Computed values

According to GGA-PBE, MgPb(110) surface (P4/mmm, No. 123) (d_slab = 10.4 Å) has a work function of 3.86 eV.
According to DFT-LDA, neutral H_i in AlB2-type magnesium diboride (P6/mmm, No. 191) (24-atom host supercell) has a largest shift of a host atom of 0.118 Å.
According to GGA-PBE, Ga_Ge (site 1 of 2) in HfZrGe2O8 (I-4, No. 82) (1 out of 4) has a net spin moment of the cell of 1 μB and a largest spin moment on one atom of 0.097 μB.
According to r2SCAN meta-GGA, Cd_Ga (site 3 of 5) in InGa5P6 (P3m1, No. 156) (1 out of 15) has a lattice constant a of 3.899 Å, a lattice constant c of 19.46 Å, a mean distance from the doped site to its 4 nearest neighbours of 2.519 Å and a change in volume per atom of 1.067 %.
At the GFN1-xTB (tight binding) level, SiGe2 (C222_1, No. 20) shows a volume of 21.6 Å³ per atom.
According to rSCAN, a 2D sheet of GeSnI4 has an ionization energy of 6.07 eV.
At the PET-OMat-S+D3(BJ) (machine-learned potential) level, neutral Cd_Zn (site 2 of 3) in CdZnO2 (P3m1, No. 156) (36-atom cell, chemical potentials of the pure elements) shows a formation energy of 0.69 eV.
At the HSEsol level, a 2D sheet of Ga6SeS5 (remark: doubtful) shows an ionization energy of 6.68 eV.
According to HSE06 hybrid DFT, AlBNP (P3m1, No. 156) has a calculated widest gap near the Fermi level of 1.204 eV and a calculated gap between filled and empty levels of 1.204 eV.
According to DFT-LDA, Si_Al in Mg2AlNbO6 (R3, No. 146) (1 out of 4) has a substitution energy of 2.24 eV.
According to GGA-PBEsol, HZO(010) surface (P2_1/m, No. 11) (d_slab = 7.1 Å) has an ionization energy of 5.85 eV.
At the PET-MAD-S 1.6 (machine-learned potential) level, the (10-10) surface of Li2SnF6 (P-31m) (17.5 Å film) shows a surface energy of 0.38 J/m².